Compound & Case & Theory & Remark & Infrared intensity (per cell, field normal to the surface) [km/mol] \\
\hline
otherwise H-covered Si(110) & band of the antisymmetric deformation of SiH3 bonded to Si (2 modes per cell) at the reacting site after the step SiH4(g) → SiH3* + H* (at two bonded surface atoms (bare Si and bare Si)), 1.3 nm² cell & DFT (PBEsol) & not checked against measurements; the product may have lower forms & 3.3 \\